Calculated properties

| crystal | symmetry | system | functional | remark | smallest-magnitude principal value of the ¹¹⁵In hyperfine tensor [MHz] | ¹¹⁵In A-tensor principal component (middle in magnitude) [MHz] | largest-magnitude principal value of the ¹¹⁵In hyperfine tensor [MHz] |
|---|---|---|---|---|---|---|---|
| ZnGaInO4 | P2/m | Zn vacancy, Ga and Zn ordered in rows, charge +1, spin 1/2, about C1 symmetry, nucleus: In with 6 O at 2.15 to 2.25 Å, 3.97 Å from the atom with the most spin | HSE06 | the state is in doubt; the isotropic part lacks core polarization | -3.95 | -4.68 | -4.85 |
| bixbyite In2O3 | - | substitutional Sc on the In site, charge +1, spin 1/2, on the In site with 6 O at a mean 2.19 Å, about C1 symmetry, nucleus: In with 6 O at 2.14 to 2.35 Å, 2.35 Å from the atom with the most spin, mean of 2 alike | HSE06 | the isotropic part lacks core polarization | -44.8 | -47.4 | -49.0 |